Simulation summary

Task: estimate the r2SCAN+rVV10 result for C2/m tantalum diarsenide (20-1)/I4/mmm Ba2ZrS4(001) (remark: this method failed a lab check: work of separation).
Answer: work of separation 0.698 J/m²

Q: What does r2SCAN+rVV10 give for I41/a SrMoO4(001) on Pnma La2TiO5(001), fit 2?
A: The work of separation is 1.34 J/m², the shortest distance across is 1.96 Å and the interface dipole is 1.07 eV.

Task: estimate the r2SCAN+rVV10 result for P6/mmm titanium diboride (0001)/I4/mmm Ba4As2O(001) (remark: this method failed a lab check: work of separation).
Answer: work of separation 1.63 J/m²

Q: What does r2SCAN+rVV10 give for R3m germanium telluride (11-20)/P42/nmc hafnium oxide (100), coincidence cell 2?
A: The work of separation is 0.754 J/m², the shortest distance across is 1.87 Å and the interface dipole is 1.25 eV.